Ga$_2$Al$_2$As$_3$P in Pm was studied in MACE-MPA-0+D3(BJ) (machine-learned potential), where its energy of mixing from GaAlAs2 and GaAlP2 in the Pmn21 structure equals -1.723 meV/atom.

Within LDA, GaAlAsP in Pm (remark: doubtful: it includes the strain energy of another functional's geometry) is found to have an energy of mixing from GaAlAs2 and GaAlP2 in the Pmn21 structure of 6.817 meV/atom.